DFT results

DFT (r2SCAN) gives Mn5Co3 (P4/mmm) a shear modulus of 89 GPa and a Young's modulus of elasticity of 222 GPa.
DFT (r2SCAN) predicts that DyCoCd (Cmcm) has a shear modulus of 29 GPa and a Young's modulus of elasticity of 76 GPa.
DFT (r2SCAN) gives BaPd(NO2)4·H2O (P21/c) a shear modulus of 14 GPa and a Young's modulus of elasticity of 35 GPa.
DFT (r2SCAN) gives WAl (P4/nmm) a shear modulus of 124 GPa and a Young's modulus of elasticity of 309 GPa.
DFT (r2SCAN) predicts that Ti2WHg (P4/mmm) has a shear modulus of 57 GPa and a Young's modulus of elasticity of 153 GPa.
DFT (r2SCAN) gives Ca2RhSi2 (C2/m) a shear modulus of 46 GPa and a Young's modulus of elasticity of 112 GPa.
DFT (r2SCAN) gives Ru2Be2Al (I4/mmm) a shear modulus of 67 GPa and a Young's modulus of elasticity of 180 GPa.
r2SCAN+rVV10 gives hexaindium heptasulfide (P2_1/m) a shear modulus of 24 GPa and a Young's modulus of elasticity of 62 GPa.
DFT (r2SCAN) predicts that Cs8Cd7In8ReF48 (Cm) has a shear modulus of 17 GPa and a Young's modulus of elasticity of 43 GPa.
DFT (r2SCAN) predicts that Sm3SbO3 (C2/m) has a shear modulus of 44 GPa and a Young's modulus of elasticity of 115 GPa.
DFT (PBEsol) predicts that dizirconium carbide (P-3m1) has a shear modulus of 55 GPa and a Young's modulus of elasticity of 143 GPa.
r2SCAN+rVV10 gives Cs2Th3Te6 (C2/m) a shear modulus of 13 GPa and a Young's modulus of elasticity of 33 GPa.
r2SCAN+rVV10 predicts that Rb2InGe4As7 (Cm) has a shear modulus of 20 GPa and a Young's modulus of elasticity of 47 GPa.
r2SCAN+D4 predicts that Li2TeI6 (R-3) has a shear modulus of 8 GPa and a Young's modulus of elasticity of 20 GPa.
r2SCAN+rVV10 predicts that K3SiTe3 (C2/m) has a shear modulus of 11 GPa and a Young's modulus of elasticity of 26 GPa.
DFT (r2SCAN) predicts that Cu6PbSn (Pmm2) has a shear modulus of 37 GPa and a Young's modulus of elasticity of 100 GPa.